Calculated properties

r²SCAN predicts that C substituting for Si at the coincidence interface of C54 TiSi2(001) with Si-terminated 3C-SiC(111) (one solute atom per 0.59 nm², matched at 3:7 surface cells, rotated by 10.7°, SiC strained by 1.6% and 1%, with a the shortest axis and c the longest) (remark: not checked against measurements; an idealized interface, with no sites tried inside the SiC) has a ΔEFS of a substitutional solute, bulk TiSi2 site to TiSi2 fracture surface (negative if bound) of -2.89 eV. r²SCAN gives S substituting for Si at the metastable form of the coincidence interface of C54 TiSi2(001) with N-terminated wurtzite AlN(000-1) (one solute atom per 0.79 nm², matched at 4:9 surface cells, rotated by 0.1°, AlN strained by 2.5% and 1.9%, with a the shortest axis and c the longest) (remark: not checked against measurements; an idealized interface, with no sites tried inside the AlN; the clean interface may be only metastable; the conductor would break within itself first; includes a transfer of charge that parted faces wouldn't have) a surface segregation energy from a substitutional site in bulk TiSi2 to the AlN fracture surface (negative if favorable) of 0.12 eV. r²SCAN gives Cl substituting for Ti at the coincidence interface of C54 TiSi2(001) with Ti-terminated TiN(111) (one solute atom per 1.38 nm², matched at 7:19 surface cells, rotated by 4.2°, TiN strained by -3.1% and -3.6%, with a the shortest axis and c the longest) (remark: not checked against measurements; an idealized interface, with no sites tried inside the TiN; the host has moments that may be an artifact; the interface was relaxed in a higher electronic state; the conductor would break within itself first) a ΔEFS of a substitutional solute, bulk TiSi2 site to TiSi2 fracture surface (negative if bound) of -6.97 eV. r²SCAN+rVV10 gives S substituting for Si at the coincidence interface of C54 TiSi2(001) with two sheets of graphene (one solute atom per 0.59 nm², matched at 1:4 surface cells, rotated by 0.1°, graphene strained by -2.8% and -3.4%, with a the shortest axis and c the longest) (remark: not checked against measurements; an idealized interface, with no sites tried inside the graphene) a ΔEFS of a substitutional solute, bulk TiSi2 site to TiSi2 fracture surface (negative if bound) of -1.81 eV. r²SCAN gives S substituting for Ti at the coincidence interface of C54 TiSi2(001) with Ru(0001) (one solute atom per 0.79 nm², matched at 1:3 surface cells, rotated by 29.9°, Ru strained by 2% and 1.4%, with a the shortest axis and c the longest) (remark: not checked against measurements; an idealized interface, with no sites tried inside the Ru; the conductor would break within itself first) a ΔEFS of a substitutional solute, bulk TiSi2 site to TiSi2 fracture surface (negative if bound) of -5.30 eV. r²SCAN gives Si substituting for Ti at the coincidence interface of C54 TiSi2(001) with Ta-terminated WC-type TaN(0001) (one antisite atom per 1.38 nm², matched at 7:19 surface cells, rotated by 4.2°, TaN strained by -1.2% and -1.8%, with a the shortest axis and c the longest) (remark: not checked against measurements; an idealized interface, with no sites tried inside the TaN; the host has moments that may be an artifact; the conductor would break within itself first) an antisite segregation energy to the free TiSi2 fracture surface relative to a substitutional site in bulk TiSi2 (negative if bound) of -3.99 eV.